First-principles data

r2SCAN+rVV10 predicts that a top Al atom (originally bonded to 5 F) carrying 3 OH (the surface has 3 F fewer) on α-AlF₃(011̄2) (CN = 5 site) (surface unit cell of 1.92 nm²) has a Bader charge on Al of 2.62 e, a combined Bader charge of the ligands of -2.54 e, an outward movement of the Al atom of 0.03 Å, a d_min(Al–surface) of 1.75 Å and a no. of Al-surface bonds left of 2.